Computed values

formula & case & theory & remark & result \\
\hline
one H2S molecule on suspended monolayer 1H-MoS2 with a single-ring hole, three Mo and three S columns in top view removed & in a dissociated chemisorbed configuration & r²SCAN+rVV10 & one such state, which may not be the lowest & distance between the center of mass and the sheet midplane 0.21 angstrom; lateral distance of the center of mass from the defect center 1.54 angstrom; Bader charge of the molecule's atoms together -0.59 e; shortest H(molecule)–S(sheet) distance 1.35 angstrom; shortest S(molecule)–Mo(sheet) distance 2.14 angstrom; longest S-H distance between the molecule's formerly bonded atoms 2.551 Å \\
single O2 molecule + free-standing graphene with an N-substituted divacancy (4 rim atoms replaced by N) & physisorbed configuration & r²SCAN+rVV10 & the molecule can also react with the sheet & distance between the center of mass and the sheet midplane 2.67 angstrom; lateral distance of the center of mass from the defect center 0.18 angstrom; acute angle between the molecule's axis and the sheet's normal 83 deg; net molecular charge (Bader) -0.02 e; shortest O(molecule)–N(sheet) distance 3.06 angstrom; shortest O(molecule)–C(sheet) distance 3.25 angstrom \\